Calculated properties

We ran r2SCAN on amorphous InGaZnO4 (cooled at 270 K/ps) (remark: a learned potential made the glass; not checked against measurements) and found that its average electron effective mass is 0.241 mₑ.
We ran r2SCAN on amorphous Sn_1Zn_2O_x (remark: a learned potential made the glass; not checked against measurements) and found that its average electron effective mass is 0.227 mₑ, its optical dielectric constant is 4.22 and its density is 5.98 g/cm³.
We ran TASK on amorphous In_3Ga_1Zn_1O_x (remark: a learned potential made the glass; not checked against measurements) and found that its average electron effective mass is 0.266 mₑ.
When amorphous In_1Zn_2O_x is calculated with TASK (remark: a learned potential made the glass; not checked against measurements), the average electron effective mass is 0.251 mₑ.
We ran HSE06 on amorphous In_2Ga_1Zn_3O_x (remark: a learned potential made the glass; not checked against measurements) and found that its average electron effective mass is 0.243 mₑ.
We ran TASK on amorphous In-W oxide (In:W = 14:1) (remark: a learned potential made the glass; not checked against measurements) and found that its average electron effective mass is 0.277 mₑ.
When amorphous In_1Ga_3Zn_2O_x is calculated with TASK (remark: a learned potential made the glass; not checked against measurements), the average electron effective mass is 0.315 mₑ.
When amorphous In_2Ga_1O_x is calculated with HSE06 (remark: a learned potential made the glass; not checked against measurements), the average electron effective mass is 0.234 mₑ.
When amorphous In_9Sn_1O_x is calculated with r2SCAN (remark: a learned potential made the glass; not checked against measurements), the average electron effective mass is 0.185 mₑ, the optical dielectric constant is 4.58 and the density is 6.94 g/cm³.
When amorphous In_3Al_1Zn_2O_x is calculated with TASK (remark: a learned potential made the glass; not checked against measurements), the average electron effective mass is 0.295 mₑ.
We ran r2SCAN on amorphous In_5Y_1O_x (remark: a learned potential made the glass; not checked against measurements) and found that its average electron effective mass is 0.249 mₑ, its optical dielectric constant is 4.41 and its density is 6.63 g/cm³.
When amorphous In_1Zn_5O_x is calculated with HSE06 (remark: a learned potential made the glass; not checked against measurements), the average electron effective mass is 0.237 mₑ.
We ran r2SCAN on amorphous In_1Ga_4Zn_1O_x (remark: a learned potential made the glass; not checked against measurements) and found that its average electron effective mass is 0.265 mₑ.
When amorphous In_14Si_1O_x is calculated with HSE06 (remark: a learned potential made the glass; not checked against measurements), the average electron effective mass is 0.224 mₑ.
When amorphous In-Ga-Zn oxide (In:Ga:Zn = 2:1:2) is calculated with HSE06 (remark: a learned potential made the glass; not checked against measurements), the average electron effective mass is 0.247 mₑ.
When amorphous In_1Ga_3Zn_6O_x is calculated with HSE06 (remark: a learned potential made the glass; not checked against measurements), the average electron effective mass is 0.278 mₑ.